gaseous SF2 (name: sulfur difluoride) was studied in ωB97X-D3(BJ), where its S–F distance (center to ligand) equals 1.594 Å and its θ(F–S–F) equals 98 deg.

Within ωB97X-D3(BJ), gaseous FSO3H⁻ (doublet, in loosely held pieces, anion of: fluorosulfonic acid) is found to have a d(S–F) of 3.616 Å, a S-O distance (min.) of 1.466 Å and an O-H distance (min.) of 1.547 Å.

Within ωB97X-D3(BJ), gaseous SFCl⁻ (doublet, anion of: chlorofluorosulfur) is found to have a d(S–F) of 1.751 Å, a d(S–Cl) of 2.396 Å and a Cl-S-F bond angle of 161 deg.

gaseous SF5Cl (name: chloropentafluorosulfur) was studied in ωB97X-D3(BJ), where its S–F distance (center to ligand) equals 1.579 Å, its d(S–Cl) equals 2.050 Å, its minimum Cl-S-F angle equals 91 deg, its max. bond angle Cl-S-F equals 180 deg, its smallest fluorine–sulfur–fluorine angle equals 89 deg and its ∠(F–S–F)_max equals 179 deg.